PBEsol (partly with r²SCAN force constants) + T-matrix and Boltzmann transport predicts that B on Zn's site in ZnInGaO4 (R3m) (ordered model, charge +1, no free-carrier scattering, 1e20 defects/cm³, 300 K, relaxation-time approximation) (remark: the same calculation in r2SCAN missed its lab check on dopants that give free carriers; the defect's scattering is probably a little low; the real, disordered material conducts heat much less well) has a phonon MFP Λ at κ_cum/κL = 50% of 240 nm.